{"compound": "Ca₄Co₄BCSi₂", "space_group": "C2/m", "method": "DFT (LDA)", "remark": "doubtful: it includes the strain energy of another functional's geometry", "ΔH_mix relative to Ca₂Co₂CSi (Immm) and Ca₂Co₂BSi (Immm) [meV/atom]": 1.515}